DFT results

hydroxylated (111) surface of bixbyite-type In$_2$O$_3$ with a bridging OH coverage of 3.4 nm⁻², surface In atom (bonded to 6 O; 1.7 Å below the adsorbate-free surface's top heavy atom) beside reacted HCl (split into Cl (on In) and H (on O)), surface concentration Γ = 0.56 nm⁻² / HSE06 ΔSCF on r²SCAN+rVV10 geometries (remark: its lab check passed, but had no case like this; other products may be lower) / In 3d5/2 chemical shift referenced to the substrate's own In 3d5/2 line: 0.40 eV